Simulation summary

Compound	Space group	experimental value	Theory	Remark	Calculated bandgap energy [eV]
tetragonal PbPr2Se4	I-42d	-	HSE06 hybrid DFT	4f levels left out	2.28
rhombohedral Rb4CdBr6	R-3c	-	HSE06 hybrid DFT	-	4.45
tetragonal AgCuZnSnTe4	I-4	-	HSE06 hybrid DFT	-	0.44
hexagonal LiIO3	-	band gap = 4.0 eV (298 K)	r2SCAN meta-GGA	-	4.26